B2 Li1 Ru2 in P4/mbm
functional: r2SCAN
mean Bader basin volume (Li): 2.6 Å³
mean Bader basin volume (Ru): 15.0 Å³
mean Bader basin volume (B): 7.6 Å³

Au3 Mg2 Pd3 in Pmmm
functional: r2SCAN
unscreened plasma energy of free electrons: 5.35 eV
least unscreened plasma energy over polarisations: 4.82 eV
plasmonic quality −ε1/ε2 at 633 nm: 0.49
sunlight absorbed by an opaque piece: 36 %
daylight through a 10 nm film: 24 %
width of hyperbolic range: 0.00 eV

Cl3 O2 Rb8 in C2/m
functional: r2SCAN+rVV10
volume: 39.1 Å³/atom

Al1 Pd2 Sc1 in P63/mmc
functional: r2SCAN
nearest neighbours (Pd–Al): 2.57 Å
nearest neighbours (Sc–Pd): 2.84 Å

Ba3 S7 Ta2 in I4/mmm
functional: HSE06
calculated band gap with spin-orbit coupling: 0.00 eV

Ce1 F8 K2 Na1 in I-4m2
functional: r2SCAN
mean spins with what they induce (F): 0.13 μB

Co7 Ti2 in Fmmm
functional: r2SCAN
volume: 12.0 Å³/atom

Nb1 Ru3 Sc2 in Cmmm
functional: r2SCAN
mean Bader charge (Sc): 1.52 e
mean Bader charge (Nb): 1.19 e
mean Bader charge (Ru): -1.41 e

C5 Nb1 Zr4 in I4/mmm
functional: r2SCAN
resistivity times mean free path along worst axis: 18.7 ×10⁻¹⁶ Ω m²

Br4 Pu1 in C2/m
functional: r2SCAN+rVV10
mean Bader charge (Pu): 2.06 e
mean Bader charge (Br): -0.52 e

Fe1 Li1 O6 Y2 in R-3
functional: r2SCAN+U
formation energy: -2.72 eV/atom

La2MgNi2Al3 in Cm
functional: r2SCAN
elastic constant (C11): 66.0 GPa
elastic constant (C12): 61.0 GPa
elastic constant (C13): 48.2 GPa
elastic constant (C22): 135 GPa
elastic constant (C23): 58.3 GPa
elastic constant (C33): 109 GPa